First-principles data

With PET-OMat-S (machine-learned potential), we obtain for Eu2Pt6Si [C2/m] an E_form of -0.86 eV atom⁻¹. With DFT (r2SCAN), we obtain for Zr3GeAs [Cmcm] an E_form of -0.89 eV atom⁻¹.